Calculated properties

Compound	Symmetry	Functional	Result
Y$_4$CoPt$_3$	No. 25	r2SCAN+SOC	magnetocrystalline anisotropy constant 0.38 MJ/m³; magnetocrystalline anisotropy energy 0.42 meV per magnetic atom
CoNi$_2$Al$_3$	No. 123	r2SCAN+SOC	magnetocrystalline anisotropy constant -0.044 MJ/m³; magnetocrystalline anisotropy energy -0.019 meV per magnetic atom
Zr$_3$Fe$_8$Ga	No. 156	r2SCAN+SOC	magnetocrystalline anisotropy constant 0.16 MJ/m³; magnetocrystalline anisotropy energy 0.021 meV per magnetic atom
CoIr$_3$	No. 221	r2SCAN+SOC	magnetocrystalline anisotropy constant 7.65 MJ/m³; magnetocrystalline anisotropy energy 2.6 meV per magnetic atom
copper manganese antimonide	No. 216	r2SCAN+SOC	magnetocrystalline anisotropy constant 0.38 MJ/m³; magnetocrystalline anisotropy energy 0.13 meV per magnetic atom
Zr$_5$Mn$_4$Pt	No. 123	r2SCAN+SOC	magnetocrystalline anisotropy constant 0.50 MJ/m³; magnetocrystalline anisotropy energy 0.15 meV per magnetic atom
Ti5Co6In	Cmmm	r2SCAN+SOC	magnetocrystalline anisotropy constant 0.033 MJ/m³; magnetocrystalline anisotropy energy 0.0057 meV per magnetic atom; anisotropy field 0.23 T; magnetic hardness parameter 0.57; theoretical maximum energy product 25 kJ/m³
Fe$_2$MnGa	No. 139	r2SCAN+SOC	magnetocrystalline anisotropy constant 0.81 MJ/m³; magnetocrystalline anisotropy energy 0.088 meV per magnetic atom; anisotropy field 1.0 T; magnetic hardness parameter 0.50; theoretical maximum energy product 806 kJ/m³